{"compound": "TiC", "system": "film with its surfaces parallel to the (001) planes, thickness of about 11 Å, with substitution of the outermost Ti by Nb", "method": "PBE", "work function [eV]": 3.5}